DFT results

We ran WC on L12 GaNi$_3$ and found that its magnetization M is 0.16 μB/atom. In the lab, GaNi3 (Pm-3m) shows a saturation moment per atom of 0.122 μB (doped with 1 at.% Fe; printed per Fe atom, magnetization).

When HfO$_8$TiV$_2$ (Cm, #8) is calculated with r²SCAN, the magnetization M is 0.17 μB/atom.

When Co$_2$NiRh (P3m1, #156) is calculated with LDA (VWN), the magnetization M is 1.12 μB/atom.

We ran DFT-LDA on Co$_3$Pd$_2$ (R-3m, #166) and found that its magnetization M is 1.17 μB/atom.